{"formula": "Ba4AgMo5O20", "sg": "I41/a", "xc": "r²SCAN+U", "remark": "the magnetic order is undecided", "magnetic moment [μB/atom]": 0.03}
{"formula": "H7 K2 Si2", "sg": "R3", "xc": "r²SCAN", "magnetic moment [μB/atom]": 0.00}